Computed values

compound  symmetry  functional  result
Heusler Pd2ZrSn  -  DFT-r2SCAN  number of 4d electrons per palladium atom in filled states 9.3; centre of gravity of the occupied Pd 4d states with respect to the Fermi energy -3.60 eV; number of 4d electrons per zirconium atom in filled states 2.9; centre of gravity of the occupied Zr 4d states with respect to the Fermi energy -2.82 eV; number of 5s electrons per tin atom in filled states 1.3; centre of gravity of the occupied Sn 5s states with respect to the Fermi energy -8.36 eV
NiTi3Te6  #148  DFT-r2SCAN  number of 5p electrons per tellurium atom in filled states 4.4; centre of gravity of the occupied Te 5p states with respect to the Fermi energy -3.30 eV
gallium orthotantalate  #12  DFT-r2SCAN  number of 2p electrons per oxygen atom in filled states 4.9; normalized first moment of the occupied O 2p projected density of states about the VBM -2.36 eV
CaAgO2  #67  DFT-r2SCAN  number of 4d electrons per silver atom in filled states 9.5; centre of gravity of the occupied Ag 4d states with respect to the Fermi energy -4.04 eV; number of 2p electrons per oxygen atom in filled states 5.2; centre of gravity of the occupied O 2p states with respect to the Fermi energy -3.17 eV
Li2UZr2S6  #12  DFT-r2SCAN  number of 6d electrons per uranium atom in filled states 2.4; number of 5f electrons per uranium atom in filled states 3.0; centre of gravity of the occupied U 5f states with respect to the Fermi energy -1.02 eV; number of 4d electrons per zirconium atom in filled states 2.7; number of 3p electrons per sulfur atom in filled states 4.7; centre of gravity of the occupied S 3p states with respect to the Fermi energy -4.11 eV
PtSnSb  #10  DFT-r2SCAN  number of 5d electrons per platinum atom in filled states 9.0; centre of gravity of the occupied Pt 5d states with respect to the Fermi energy -3.80 eV; number of 5s electrons per tin atom in filled states 1.6; centre of gravity of the occupied Sn 5s states with respect to the Fermi energy -7.02 eV; number of 5p electrons per tin atom in filled states 2.5; centre of gravity of the occupied Sn 5p states with respect to the Fermi energy -2.91 eV
Rh4Pt4In  #139  DFT-r2SCAN  number of 4d electrons per rhodium atom in filled states 8.2; centre of gravity of the occupied Rh 4d states with respect to the Fermi energy -2.54 eV; number of 5d electrons per platinum atom in filled states 8.9; centre of gravity of the occupied Pt 5d states with respect to the Fermi energy -3.51 eV; number of 5s electrons per indium atom in filled states 1.0; centre of gravity of the occupied In 5s states with respect to the Fermi energy -7.12 eV
ordered La3In0.8Al0.2  #123  DFT-r2SCAN  number of 5d electrons per lanthanum atom in filled states 2.3; centre of gravity of the occupied La 5d states with respect to the Fermi energy -1.05 eV; number of 4f electrons per lanthanum atom in filled states 0.1; centre of gravity of the occupied La 4f states with respect to the Fermi energy -0.74 eV; number of 5s electrons per indium atom in filled states 1.2; centre of gravity of the occupied In 5s states with respect to the Fermi energy -5.17 eV
C13H9N5O2  #2  r2SCAN+rVV10  number of 2p electrons per nitrogen atom in filled states 2.9; normalized first moment of the occupied N 2p projected density of states about the VBM -4.76 eV
MgNiPdIn  #216  DFT-r2SCAN  number of 3d electrons per nickel atom in filled states 9.0; centre of gravity of the occupied Ni 3d states with respect to the Fermi energy -1.47 eV; number of 4d electrons per palladium atom in filled states 9.5; centre of gravity of the occupied Pd 4d states with respect to the Fermi energy -3.47 eV; number of 5s electrons per indium atom in filled states 1.3; centre of gravity of the occupied In 5s states with respect to the Fermi energy -6.47 eV
Rb2AuBrF8  Immm  DFT-r2SCAN  number of 2p electrons per fluorine atom in filled states 5.5; normalized first moment of the occupied F 2p projected density of states about the VBM -3.01 eV
CrRh3Ga2  #65  DFT-r2SCAN  number of 3d electrons per chromium atom in filled states 4.8; centre of gravity of the occupied Cr 3d states with respect to the Fermi energy -2.05 eV; number of 4d electrons per rhodium atom in filled states 8.4; centre of gravity of the occupied Rh 4d states with respect to the Fermi energy -2.95 eV; number of 4s electrons per gallium atom in filled states 1.0; centre of gravity of the occupied Ga 4s states with respect to the Fermi energy -7.81 eV
Y4As3Se  #139  DFT-r2SCAN  number of 4d electrons per yttrium atom in filled states 2.0; number of 4s electrons per arsenic atom in filled states 1.5; centre of gravity of the occupied As 4s states with respect to the Fermi energy -11.16 eV; number of 4p electrons per arsenic atom in filled states 4.0; centre of gravity of the occupied As 4p states with respect to the Fermi energy -3.06 eV; number of 4p electrons per selenium atom in filled states 4.6
Cs3Rb2InI6  #12  r2SCAN+rVV10  number of 5p electrons per indium atom in filled states 0.9; number of 5p electrons per iodine atom in filled states 5.7; normalized first moment of the occupied I 5p projected density of states about the VBM -1.37 eV
CsYCdSe3  #63  r2SCAN+rVV10  number of 5p electrons per cesium atom in filled states 6.0; normalized first moment of the occupied Cs 5p projected density of states about the VBM -7.90 eV; number of 4d electrons per yttrium atom in filled states 1.8; number of 4d electrons per cadmium atom in filled states 10; normalized first moment of the occupied Cd 4d projected density of states about the VBM -8.03 eV; number of 4p electrons per selenium atom in filled states 5.0
HAsTeO5  #14  r2SCAN+rVV10  number of 1s electrons per hydrogen atom in filled states 0.3; normalized first moment of the occupied H 1s projected density of states about the VBM -6.88 eV; number of 4s electrons per arsenic atom in filled states 0.6; normalized first moment of the occupied As 4s projected density of states about the VBM -9.16 eV; number of 4p electrons per arsenic atom in filled states 1.2; normalized first moment of the occupied As 4p projected density of states about the VBM -5.16 eV
LaVON2  #1  DFT-r2SCAN  number of 5d electrons per lanthanum atom in filled states 1.2; normalized first moment of the occupied La 5d projected density of states about the VBM -3.23 eV; number of 4f electrons per lanthanum atom in filled states 0.2; normalized first moment of the occupied La 4f projected density of states about the VBM -2.07 eV; number of 3d electrons per vanadium atom in filled states 3.1; normalized first moment of the occupied V 3d projected density of states about the VBM -3.40 eV
Ca2GaAl2  #12  DFT-r2SCAN  number of 4s electrons per gallium atom in filled states 1.2; centre of gravity of the occupied Ga 4s states with respect to the Fermi energy -6.66 eV; number of 4p electrons per gallium atom in filled states 2.8; centre of gravity of the occupied Ga 4p states with respect to the Fermi energy -2.57 eV; number of 3p electrons per aluminum atom in filled states 2.6; centre of gravity of the occupied Al 3p states with respect to the Fermi energy -2.04 eV
RbAg2AsSe4  #23  r2SCAN+rVV10  number of 4p electrons per arsenic atom in filled states 2.9; number of 4p electrons per selenium atom in filled states 4.6; normalized first moment of the occupied Se 4p projected density of states about the VBM -3.25 eV
Gd3ONSe2  #12  DFT-r2SCAN  number of 5d electrons per gadolinium atom in filled states 1.6; normalized first moment of the occupied Gd 5d projected density of states about the VBM -2.61 eV; number of 4f electrons per gadolinium atom in filled states 7.1; normalized first moment of the occupied Gd 4f projected density of states about the VBM -3.53 eV; number of 2p electrons per oxygen atom in filled states 4.8; normalized first moment of the occupied O 2p projected density of states about the VBM -2.96 eV
C14H14O3  #2  r2SCAN+rVV10  number of 2p electrons per carbon atom in filled states 2.7; normalized first moment of the occupied C 2p projected density of states about the VBM -5.28 eV; number of 1s electrons per hydrogen atom in filled states 0.6; normalized first moment of the occupied H 1s projected density of states about the VBM -5.83 eV; number of 2p electrons per oxygen atom in filled states 4.6; normalized first moment of the occupied O 2p projected density of states about the VBM -5.11 eV
La2Ag2In  #65  DFT-r2SCAN  number of 5s electrons per indium atom in filled states 1.2; centre of gravity of the occupied In 5s states with respect to the Fermi energy -5.40 eV; number of 5p electrons per indium atom in filled states 2.2; centre of gravity of the occupied In 5p states with respect to the Fermi energy -1.54 eV
Cs3Ho2Br9  R-3c  r2SCAN+rVV10  number of 5p electrons per cesium atom in filled states 6.0; normalized first moment of the occupied Cs 5p projected density of states about the VBM -6.53 eV; number of 5d electrons per holmium atom in filled states 1.8; number of 4p electrons per bromine atom in filled states 5.5; normalized first moment of the occupied Br 4p projected density of states about the VBM -1.19 eV
Ac4N2Te2S  #12  r2SCAN+rVV10  number of 6d electrons per actinium atom in filled states 1.6; normalized first moment of the occupied Ac 6d projected density of states about the VBM -2.42 eV; number of 5f electrons per actinium atom in filled states 0.5; normalized first moment of the occupied Ac 5f projected density of states about the VBM -2.10 eV; number of 2p electrons per nitrogen atom in filled states 3.8; normalized first moment of the occupied N 2p projected density of states about the VBM -1.04 eV
YRhGe  #63  DFT-r2SCAN  number of 4d electrons per yttrium atom in filled states 2.1; centre of gravity of the occupied Y 4d states with respect to the Fermi energy -2.50 eV; number of 4d electrons per rhodium atom in filled states 8.4; centre of gravity of the occupied Rh 4d states with respect to the Fermi energy -2.80 eV; number of 4s electrons per germanium atom in filled states 1.3; centre of gravity of the occupied Ge 4s states with respect to the Fermi energy -9.23 eV
CuAu3Al  #12  DFT-r2SCAN  number of 3d electrons per copper atom in filled states 9.8; centre of gravity of the occupied Cu 3d states with respect to the Fermi energy -2.77 eV; number of 5d electrons per gold atom in filled states 9.7; centre of gravity of the occupied Au 5d states with respect to the Fermi energy -5.04 eV; number of 3p electrons per aluminum atom in filled states 2.5; centre of gravity of the occupied Al 3p states with respect to the Fermi energy -4.36 eV
Cs2PbBr3F  #71  r2SCAN+rVV10  number of 4p electrons per bromine atom in filled states 5.6; normalized first moment of the occupied Br 4p projected density of states about the VBM -2.08 eV; number of 2p electrons per fluorine atom in filled states 5.7; normalized first moment of the occupied F 2p projected density of states about the VBM -3.38 eV
cubic yttrium oxide fluoride  #216  DFT-r2SCAN  number of 4d electrons per yttrium atom in filled states 1.1; normalized first moment of the occupied Y 4d projected density of states about the VBM -2.17 eV; number of 2p electrons per oxygen atom in filled states 5.0; normalized first moment of the occupied O 2p projected density of states about the VBM -0.39 eV; number of 2p electrons per fluorine atom in filled states 5.5; normalized first moment of the occupied F 2p projected density of states about the VBM -4.27 eV
BiNi2Se3  #164  DFT-r2SCAN  number of 6s electrons per bismuth atom in filled states 1.9; centre of gravity of the occupied Bi 6s states with respect to the Fermi energy -11.17 eV; number of 6p electrons per bismuth atom in filled states 2.8; centre of gravity of the occupied Bi 6p states with respect to the Fermi energy -3.52 eV; number of 3d electrons per nickel atom in filled states 8.7; centre of gravity of the occupied Ni 3d states with respect to the Fermi energy -2.49 eV
Ca3Ni2Si4O14  C2/c  r2SCAN+U  number of 3d electrons per nickel atom in filled states 8.0; normalized first moment of the occupied Ni 3d projected density of states about the VBM -3.27 eV; number of 3p electrons per silicon atom in filled states 0.9; normalized first moment of the occupied Si 3p projected density of states about the VBM -5.29 eV; number of 2p electrons per oxygen atom in filled states 5.2; normalized first moment of the occupied O 2p projected density of states about the VBM -3.43 eV
(NO2)BF4  P21/c  r2SCAN+rVV10  number of 2p electrons per fluorine atom in filled states 5.6; normalized first moment of the occupied F 2p projected density of states about the VBM -1.67 eV
Rb4SrU3S12  Im-3m  r2SCAN+rVV10  number of 4p electrons per rubidium atom in filled states 6.0; normalized first moment of the occupied Rb 4p projected density of states about the VBM -10.25 eV; number of 6d electrons per uranium atom in filled states 3.0; number of 5f electrons per uranium atom in filled states 2.8; normalized first moment of the occupied U 5f projected density of states about the VBM -1.61 eV; number of 3p electrons per sulfur atom in filled states 4.5